{"formula": "isolated slab with 6 metal-atom layers built from bulk ferroelectric Pca21 Hf0.5Zr0.5O2 in the (100) orientation", "case": "spontaneous polarization along c, Hf/Zr/Hf/Zr plane sequence, top and bottom surfaces each with 3 H2O added per 26 Å²", "xc": "HSE06 on r2SCAN+rVV10 geometries", "remark": "this method missed its lab check; some molecules are loosely bound and turn easily; sensitive to the arrangement of H; the k-mesh can miss a band edge", "bulk-referenced ionization potential of the positively polarized surface [eV]": 6.00, "ionisation potential from the bulk valence band maximum at the negatively polarised face [eV]": 7.33}